DFT results

Calculations on the (121) facet of YScO3 in Pnma, no. 62 with r2SCAN yield a valence band maximum below the vacuum level of 6.4 eV.

Calculations on FeCo3Al2 in P-3m1 with r2SCAN yield a magnetization M of 0.9 μB/atom.